At the DFT-HSE06 level, In₃GaAl₂Sb₆ (Cm) (Cm order with 67% unlike pairs) shows a density of 5.185 g/cm3, an average nearest-neighbor distance of 2.718 Å, a cell length a of 15.57 Å, a unit-cell parameter b of 8.967 Å, a lattice parameter c of 13.45 Å and an angle between the a and c axes of the conventional cell of 125.2 degrees.
At the DFT-PBEsol level, Pd3Au2Sn3 (R-3m) shows a density of 12.19 g/cm3, an average nearest-neighbor distance of 2.810 Å, a cell length a of 6.248 Å, a lattice parameter c of 12.93 Å and a mean bond length between the Au site and its 6 nearest neighbours of 2.810 Å.
At the DFT-r2SCAN level, Pt₅Ag₄ (I4/mmm) shows a density of 16.21 g/cm3, an average nearest-neighbor distance of 2.810 Å, a cell length a of 8.569 Å, a lattice parameter c of 3.925 Å and a mean bond length between the Pt site and its 12 nearest neighbours of 2.826 Å.
According to DFT-r2SCAN, Sc₁₂AlSn₃ (P4/mmm) has a density of 4.222 g/cm3, an average nearest-neighbor distance of 3.151 Å, a cell length a of 4.487 Å, a lattice parameter c of 18.02 Å and a mean bond length between the Sc site and its 12 nearest neighbours of 3.177 Å.
According to DFT-r2SCAN, SbTeO (I4/mmm) has a density of 6.649 g/cm3, an average nearest-neighbor distance of 2.454 Å, a cell length a of 3.963 Å, a lattice parameter c of 16.88 Å and a mean radius of the first coordination shell around the tellurium site of 2.742 Å.
At the DFT-r2SCAN level, Sr₂Ti₂P₂OF₂ (I4/mmm) shows a density of 4.183 g/cm3, an average nearest-neighbor distance of 2.347 Å, a cell length a of 4.006 Å, a lattice parameter c of 19.14 Å and a mean bond length between the P site and its 4 nearest neighbours of 2.624 Å.
According to DFT-PBEsol, CdZn₂O₃ (P3m1) has a density of 6.115 g/cm3, an average nearest-neighbor distance of 2.011 Å, a cell length a of 3.309 Å, a lattice parameter c of 16.68 Å and a mean bond length between the O site and its 4 nearest neighbours of 2.052 Å.
According to r²SCAN+D3(BJ), SrBi₄O₆Br₂ (I4/mmm) has a density of 7.930 g/cm3, an average nearest-neighbor distance of 2.409 Å, a cell length a of 3.939 Å, a lattice parameter c of 31.82 Å and a mean bond length between the Sr site and its 8 nearest neighbours of 2.554 Å.
According to r²SCAN+rVV10, Ge6NbTe8 (R-3) has a density of 5.490 g/cm3, an average nearest-neighbor distance of 2.708 Å, a cell length a of 9.699 Å, a lattice parameter c of 17.26 Å and a mean bond length between the Nb site and its 6 nearest neighbours of 2.845 Å.
According to DFT-PBEsol, UPdSn (P6/mmm) has a density of 12.85 g/cm3, an average nearest-neighbor distance of 2.652 Å, a cell length a of 4.973 Å, a lattice parameter c of 5.591 Å and a minimum distance from Pd to any other atom of 2.796 Å.
At the DFT-r2SCAN level, NiAg₇ (I4/mmm) shows a density of 10.31 g/cm3, an average nearest-neighbor distance of 2.802 Å, a cell length a of 4.049 Å, a lattice parameter c of 15.99 Å and a mean bond length between the Ag site and its 12 nearest neighbours of 2.857 Å.
According to DFT-PBEsol, Ni3IrPt4 (I4/mmm) has a density of 17.86 g/cm3, an average nearest-neighbor distance of 2.656 Å, a cell length a of 5.350 Å, a lattice parameter c of 7.460 Å and a mean bond length between the Ir site and its 12 nearest neighbours of 2.663 Å.
At the DFT-HSE06 level, Cs₂Li₄ReO₆ (P3̄m1) shows a density of 5.575 g/cm3, an average nearest-neighbor distance of 2.128 Å, a cell length a of 5.956 Å, a lattice parameter c of 5.582 Å and a mean bond length between the Re site and its 6 nearest neighbours of 1.917 Å.
At the DFT-PBEsol level, Ca3N2 (P63/mmc) shows a density of 2.638 g/cm3, an average nearest-neighbor distance of 2.362 Å, a cell length a of 3.957 Å, a lattice parameter c of 13.77 Å and a mean radius of the first coordination shell around the calcium site of 2.431 Å. When Ca3N2 (cubic, Ia-3) is measured, the density is 2.67 g/cm³ (298 K).
According to DFT-PBEsol, AsS₂ (P3̄m1) has a density of 3.863 g/cm3, an average nearest-neighbor distance of 2.455 Å, a cell length a of 3.420 Å, a lattice parameter c of 5.899 Å and a mean bond length between the S site and its 6 nearest neighbours of 2.938 Å.
According to DFT-r2SCAN, Sn₈S₃Se₄Te (P4/mmm) has a density of 5.753 g/cm3, an average nearest-neighbor distance of 2.932 Å, a cell length a of 4.234 Å, a lattice parameter c of 23.98 Å and a mean bond length between the Sn site and its 6 nearest neighbours of 2.996 Å.
According to DFT-r2SCAN, SrMgLa₂O₅ (Immm) has a density of 5.754 g/cm3, an average nearest-neighbor distance of 2.267 Å, a cell length a of 3.841 Å, a unit-cell parameter b of 5.959 Å, a lattice parameter c of 11.85 Å and a mean bond length between the Sr site and its 10 nearest neighbours of 2.954 Å.
According to DFT-r2SCAN, ZrCr₄Co (P4/mmm) (remark: doubtful) has a density of 6.980 g/cm3, an average nearest-neighbor distance of 2.594 Å, a cell length a of 3.001 Å, a lattice parameter c of 9.458 Å and a mean bond length between the Cr site and its 13 nearest neighbours of 2.752 Å.
According to DFT-r2SCAN, KRb₂Pb₂Cl₈ (P1̄) has a density of 2.762 g/cm3, an average nearest-neighbor distance of 2.860 Å, a cell length a of 8.635 Å, a unit-cell parameter b of 9.055 Å, a lattice parameter c of 9.323 Å and a mean bond length between the Rb site and its 6 nearest neighbours of 3.297 Å.
At the r²SCAN+rVV10 level, WZrS₂Se₂ (P3m1) shows a density of 6.284 g/cm3, an average nearest-neighbor distance of 2.554 Å, a cell length a of 3.520 Å, a lattice parameter c of 12.24 Å and a mean bond length between the Zr site and its 6 nearest neighbours of 2.539 Å.
According to DFT-r2SCAN, Ti₃V₂C₃N₂ (I4/mmm) has a density of 5.471 g/cm3, an average nearest-neighbor distance of 2.070 Å, a cell length a of 2.978 Å, a lattice parameter c of 21.19 Å and a mean bond length between the Ti site and its 6 nearest neighbours of 2.118 Å.
According to DFT-r2SCAN, Ga₃Al₂P₄As (R3m) has a density of 3.685 g/cm3, an average nearest-neighbor distance of 2.372 Å, a cell length a of 3.891 Å, a lattice parameter c of 47.63 Å and a mean bond length between the Ga site and its 4 nearest neighbours of 2.389 Å.
According to DFT-r2SCAN, LaY2RhPd2In3 (Amm2) has a density of 8.042 g/cm3, an average nearest-neighbor distance of 2.875 Å, a cell length a of 3.982 Å, a unit-cell parameter b of 13.20 Å, a lattice parameter c of 7.677 Å and a mean bond length between the In site and its 12 nearest neighbours of 3.172 Å.
According to DFT-r2SCAN, Cs₂TaI₆ (P3̄m1) has a density of 5.071 g/cm3, an average nearest-neighbor distance of 3.075 Å, a cell length a of 8.150 Å, a lattice parameter c of 6.877 Å and a mean radius of the first coordination shell around the iodine site of 2.794 Å.